Q: What does r2SCAN+rVV10 give for orthorhombic ordered BaSe0.2S0.8 (space group Immm)?
A: The linear pressure coefficient of Eg is -39.4 meV/GPa, the calculated hydrostatic deformation potential of the gap (dE_g/dlnV) is 1.78 eV, the calculated derivative of the smallest direct gap with respect to ln V is 1.88 eV and the bulk modulus of elasticity is 45.3 GPa.

Q: What does r2SCAN+U give for cubic Tl2MnF6 (space group Fm-3m)?
A: The linear pressure coefficient of Eg is -200 meV/GPa, the calculated hydrostatic deformation potential of the gap (dE_g/dlnV) is 4.86 eV, the calculated derivative of the smallest direct gap with respect to ln V is 4.82 eV, the volume scaling exponent of the magnetic moment is 0.04 and the bulk modulus of elasticity is 24.4 GPa.

Task: estimate the r2SCAN result for tetragonal Ba8ZrTi7O24 (space group I4mm).
Answer: linear pressure coefficient of Eg 12.3 meV/GPa, calculated hydrostatic deformation potential of the gap (dE_g/dlnV) -1.50 eV and bulk modulus of elasticity 122 GPa

Q: What does r2SCAN give for rhombohedral Ba2AuScO6 (space group R-3m)?
A: The linear pressure coefficient of Eg is 32.5 meV/GPa, the calculated hydrostatic deformation potential of the gap (dE_g/dlnV) is -3.86 eV, the calculated derivative of the smallest direct gap with respect to ln V is -3.78 eV and the bulk modulus of elasticity is 119 GPa.

Q: What does r2SCAN+rVV10 give for monoclinic IrInH6 (space group C2)?
A: The linear pressure coefficient of Eg is -89.6 meV/GPa, the calculated hydrostatic deformation potential of the gap (dE_g/dlnV) is 1.82 eV and the bulk modulus of elasticity is 20.3 GPa.

Q: What does r2SCAN+U give for trigonal Sr3Fe2IrO9 (space group P-3m1)?
A: The linear pressure coefficient of Eg is -7.6 meV/GPa, the calculated hydrostatic deformation potential of the gap (dE_g/dlnV) is 1.20 eV, the calculated derivative of the smallest direct gap with respect to ln V is 0.93 eV, the volume scaling exponent of the magnetic moment is 0.05 and the bulk modulus of elasticity is 157 GPa.

Task: estimate the r2SCAN result for monoclinic La2ScCrSe6 (space group P2_1/c).
Answer: linear pressure coefficient of Eg -0.4 meV/GPa, calculated hydrostatic deformation potential of the gap (dE_g/dlnV) 0.03 eV, calculated derivative of the smallest direct gap with respect to ln V 0.03 eV, volume scaling exponent of the magnetic moment 0.39 and bulk modulus of elasticity 67.2 GPa

Task: estimate the r2SCAN+rVV10 result for orthorhombic CsErSiS4 (space group P2_12_12_1) (remark: 4f levels left out).
Answer: linear pressure coefficient of Eg -31.0 meV/GPa, calculated hydrostatic deformation potential of the gap (dE_g/dlnV) 0.90 eV, calculated derivative of the smallest direct gap with respect to ln V 1.03 eV and bulk modulus of elasticity 29.1 GPa

Q: What does r2SCAN+U give for cubic Ba2MnIrO6 (space group Fm-3m)?
A: The linear pressure coefficient of Eg is -43.6 meV/GPa, the calculated hydrostatic deformation potential of the gap (dE_g/dlnV) is 5.75 eV, the calculated derivative of the smallest direct gap with respect to ln V is 6.57 eV, the volume scaling exponent of the magnetic moment is 0.39 and the bulk modulus of elasticity is 132 GPa.

Task: estimate the r2SCAN+rVV10 result for rhombohedral C2H3O3PPb (space group R-3).
Answer: linear pressure coefficient of Eg -138 meV/GPa, calculated hydrostatic deformation potential of the gap (dE_g/dlnV) 2.45 eV, calculated derivative of the smallest direct gap with respect to ln V 1.77 eV and bulk modulus of elasticity 17.7 GPa

Q: What does r2SCAN+rVV10 give for cubic ordered Cd0.75Zn0.25Se (space group P-43m)?
A: The linear pressure coefficient of Eg is 46.4 meV/GPa, the calculated hydrostatic deformation potential of the gap (dE_g/dlnV) is -2.65 eV, the calculated derivative of the smallest direct gap with respect to ln V is -2.65 eV and the bulk modulus of elasticity is 57.1 GPa.

Task: estimate the r2SCAN+rVV10 result for monoclinic AgInTeS (space group Cc).
Answer: linear pressure coefficient of Eg 48.0 meV/GPa, calculated hydrostatic deformation potential of the gap (dE_g/dlnV) -2.40 eV, calculated derivative of the smallest direct gap with respect to ln V -2.40 eV and bulk modulus of elasticity 50.1 GPa

Task: estimate the r2SCAN result for CaAgRuF6 (space group P42nm).
Answer: linear pressure coefficient of Eg -8.2 meV/GPa, calculated hydrostatic deformation potential of the gap (dE_g/dlnV) 0.60 eV, calculated derivative of the smallest direct gap with respect to ln V 0.53 eV, volume scaling exponent of the magnetic moment 0.17 and bulk modulus of elasticity 73.7 GPa

Task: estimate the r2SCAN+rVV10 result for CrPTeS3 (space group C2/m).
Answer: linear pressure coefficient of Eg -114 meV/GPa, calculated hydrostatic deformation potential of the gap (dE_g/dlnV) 2.44 eV, calculated derivative of the smallest direct gap with respect to ln V 1.99 eV, volume scaling exponent of the magnetic moment 0.13 and bulk modulus of elasticity 21.4 GPa

Task: estimate the r2SCAN+rVV10 result for monoclinic BF3 (space group P2_1/c).
Answer: linear pressure coefficient of Eg 140 meV/GPa, calculated hydrostatic deformation potential of the gap (dE_g/dlnV) -1.52 eV, calculated derivative of the smallest direct gap with respect to ln V -2.03 eV and bulk modulus of elasticity 10.9 GPa

Q: What does r2SCAN+rVV10 give for Ba3AlS4Cl (space group Pnma)?
A: The linear pressure coefficient of Eg is 14.7 meV/GPa, the calculated hydrostatic deformation potential of the gap (dE_g/dlnV) is -0.67 eV, the calculated derivative of the smallest direct gap with respect to ln V is -0.58 eV and the bulk modulus of elasticity is 45.7 GPa.